With r2SCAN+rVV10, we obtain for the reaction O-SiH(NMe2)2* + OH → O-Si(NMe2)2* + H2O (hydrogen abstraction by a radical; following O-H* + SiH(NMe2)3 → O-SiH(NMe2)2* + HNMe2; the grafted Si is bonded to one O of the surface) on α-cristobalite SiO2(101) with 4.9 single silanols per nm² (1.63 nm² cell) an E_HOMO − E_vac of the slab before the reaction step of -5.45 eV, an E_LUMO − E_vac of the slab before reaction of -1.02 eV, a vacuum-aligned highest occupied eigenvalue of the slab in the final state without any gas-phase product of -4.43 eV and a lowest unoccupied eigenvalue of the final-state slab (E_vac = 0, any gas-phase product removed) of -2.25 eV.

Calculations on an O atom (bonded to 1 In and 2 Ga; 3.46 Å from the defect) at an O vacancy (charge 0; the missing O was bonded to 1 Ga and 2 Zn; nearest metals Ga at 1.4 Å, Zn at 1.8 Å, Ga at 2.9 Å, Zn at 3.1 Å and Ga at 3.8 Å) in low-density a-InGaZnO4 (ρ = 5.53 g/cm³) with r2SCAN meta-GGA (remark: such values missed their lab check; a learned potential made the glass) yield a ¹⁷O QCC (C_Q) of 5.47 MHz and an electric-field-gradient (EFG) asymmetry η of 0.15.

Calculations on substitutional I (ISi) in silicon with G0W0 from r2SCAN + r2SCAN relaxation energies (remark: not converged with the cell's size; not checked against measurements) yield a (2+/+) charge transition level above the VBM of 0.53 eV and a (+/0) charge transition level above the VBM of 1.02 eV.